DFT results

Within r2SCAN+rVV10, the rubidium tin chloride RbSn₃Cl₇ [No. 12] is found to have a Bader partial charge averaged over Rb sites of 0.88 e, a Bader partial charge averaged over Sn sites of 1.35 e and a Bader partial charge averaged over Cl sites of -0.70 e.
the rubidium lithium yttrium bromide RbLi₂YBr₆ [No. 146] was studied in r2SCAN+rVV10, where its Bader partial charge averaged over Rb sites equals 0.85 e, its Bader partial charge averaged over Li sites equals 0.92 e, its Bader partial charge averaged over Y sites equals 2.10 e and its Bader partial charge averaged over Br sites equals -0.80 e.
Within r2SCAN+U, RbFeBP₂O₈(OH) [No. 14] is found to have a Bader partial charge averaged over Rb sites of 0.91 e, a Bader partial charge averaged over Fe sites of 2.06 e, a Bader partial charge averaged over H sites of 0.60 e, a Bader partial charge averaged over B sites of 2.45 e, a Bader partial charge averaged over P sites of 3.89 e and a Bader partial charge averaged over O sites of -1.53 e.
Zr6CoAs2 [P-62m] was studied in DFT-r2SCAN, where its Bader partial charge averaged over Zr sites equals 0.98 e, its Bader partial charge averaged over Co sites equals -2.11 e and its Bader partial charge averaged over As sites equals -1.87 e.
Within DFT-r2SCAN, CuPS₃ [No. 136] is found to have a Bader partial charge averaged over Cu sites of 0.56 e, a Bader partial charge averaged over P sites of 1.42 e and a Bader partial charge averaged over S sites of -0.66 e.
the neodymium osmium oxide Nd₃OsO₇ [No. 63] was studied in DFT-r2SCAN, where its Bader partial charge averaged over Nd sites equals 2.22 e, its Bader partial charge averaged over Os sites equals 2.34 e and its Bader partial charge averaged over O sites equals -1.28 e.
Within DFT-r2SCAN, HfZnPN [No. 166] is found to have a Bader partial charge averaged over Hf sites of 2.35 e, a Bader partial charge averaged over Zn sites of 0.64 e, a Bader partial charge averaged over P sites of -1.24 e and a Bader partial charge averaged over N sites of -1.74 e.
RbHgF5 [C2/m] was studied in DFT-r2SCAN, where its Bader partial charge averaged over Rb sites equals 0.94 e, its Bader partial charge averaged over Hg sites equals 1.93 e and its Bader partial charge averaged over F sites equals -0.57 e.